Calculated properties

B4O5F2 (Pnma)
functional: r2SCAN
net magnetic moment: 0.00 μB/atom

Cs$_{2}$KSb (No. 216)
functional: HSEsol
net magnetic moment: 0.00 μB/atom

LiCrSi$_{2}$O$_{6}$ (No. 15)
functional: r2SCAN+U
swelling with the Li, against the emptied crystal: 3.0 %
mean voltage for removing all the Li: 4.58 V
mean binding energy of the Li: 4.58 eV per atom
energy above rivals with all the Li removed: 115 meV per atom
energy above rivals once emptied of Li: 115 meV per atom

K5NaP2 (P3m1)
functional: G₀W₀@r2SCAN
least direct gap by G0W0 from r2SCAN: 1.15 eV
excess of the least direct gap over the band gap by G0W0 from r2SCAN: 0.04 eV